| Crystal | System | Functional | Remark | Em (long-range, from the deepest site), q = +2 [eV] |
|---|---|---|---|---|
| oxygen vacancy in low-density amorphous InGaZnO4 (5.53 g/cm³) | 168-atom supercell, sample 3 | HSE06 (relaxed in HSE06) | a learned potential made the glass; not checked against measurements; corrected for the glass's own relaxation | 1.26 |